SnNb2S6, 2D slab / SCAN / work function: 5.7 eV
MoTiS2Te2, 2D slab / PBE+rVV10L (remark: doubtful) / work function: 4.7 eV
carbon, 2D slab, both in-plane lattice constants changed by +1.5% / GGA-PBEsol (remark: doubtful) / work function: 4.4 eV
MoReS2Se2, sheet / GGA-PBEsol / work function: 4.4 eV
Fe2BiCl, 2D slab / GGA-PBE (remark: doubtful) / work function: 4.3 eV
tungsten(IV) selenide, 2D slab / GGA-PBEsol / work function: 5.0 eV
YCI, 2D slab, uniaxial strain of +0.75% parallel to the shortest primitive vector / GGA-PBEsol / work function: 4.5 eV
Mo2TaS5Se, 2D slab / SCAN (remark: doubtful) / work function: 5.8 eV
ferrous telluride, 2D slab / GGA-PBE / work function: 4.2 eV
WVSe2Te2, 2D slab / PW91 (remark: doubtful) / work function: 4.7 eV
NiO, sheet, -2.4% uniaxial strain in its plane, at right angles to a shortest lattice vector / RPBE / work function: 4.4 eV
MnSSe, 2D slab / GGA-PBE (remark: doubtful) / work function: 5.1 eV